Computed values

Q: What does HSE06 give for Rb4In4PoTe3 [Cm] (remark: doubtful: it includes the strain energy of another functional's geometry)?
A: The RbInPo–RbInTe mixing energy (Cmcm endmembers as reference) is 1.486 meV per atom.